Q: What does r²SCAN give for Hf₂MoAl₃ intermetallic (R3̄m)?
A: The shear modulus is 100 GPa, the Young's modulus is 245 GPa, the Poisson ratio is 0.22, the density is 8.47 g/cm³, the hydrostatic bulk modulus is 147 GPa and the universal anisotropy index is 0.13.